Task: estimate the vdW-DF-C09 result for a (010)-oriented CoReP surface (space group Pnma, orthorhombic) (3.8 Å film) (remark: doubtful: it includes the strain energy of another functional's geometry).
Answer: surface energy 2.89 J/m²

Task: estimate the DFT (PBE) result for a (001)-oriented ordered Ge₀.₅Si₀.₅O₂ surface (space group P2₁/c, monoclinic) (9.4 Å film).
Answer: surface energy 1.35 J/m²

Q: What does DFT (r2SCAN) give for a (112̄0)-oriented MgGeN₂ surface (space group R3m, rhombohedral) (8.0 Å film)?
A: The surface energy is 1.34 J/m².

Task: estimate the DFT (PBEsol) result for the (110) surface of CuInTe2 (space group I-42d) (6.7 Å film) (remark: doubtful: it includes the strain energy of another functional's geometry).
Answer: surface energy 0.35 J/m²

Q: What does DFT (PBEsol) give for a (112̄0)-oriented delafossite CoPdO₂ surface (7.0 Å film)?
A: The surface energy is 1.76 J/m².

Q: What does DFT (r2SCAN) give for a (001)-oriented CuAl surface (space group C2/m, monoclinic) (4.3 Å film) (remark: doubtful: it includes the strain energy of another functional's geometry)?
A: The surface energy is 1.32 J/m².

Task: estimate the EAM (force field) result for a (100)-oriented Mo₂Ta surface (space group Fmmm, orthorhombic) (4.8 Å film).
Answer: surface energy 2.47 J/m²

Q: What does PET-OMat-S (machine-learned potential) give for a (110)-oriented chalcopyrite Ga₀.₅Al₀.₅P surface (7.7 Å film)?
A: The surface energy is 0.82 J/m².